According to GGA-PBEsol, ordered In0.2Ga0.8 in P4/nbm has a cell parameter a of 5.678 Å, a unit-cell edge length c of 6.298 Å, a theoretical density of 6.439 g/cm3, an average nearest-neighbor distance ⟨dNN⟩ of 2.707 Å and a min. internuclear distance of 2.662 Å. At the GGA-PBEsol level, a neutral Sn-site vacancy in zinc-blende Sn0.5Ge0.5 (supercell size: 32 atoms) shows a mean outward NN displacement Δr around the defect of -0.598 Å and a largest displacement of a host atom of 0.598 Å.